Calculated properties

When a sheet of Bi2Sb4Se9 is calculated with GGA-PBEsol (remark: doubtful: the cell and its end members may not have kept one structure), the E_mix (reference: Bi2Se3 and Sb2Se3 sheets of the same type) is -1.327 meV per atom.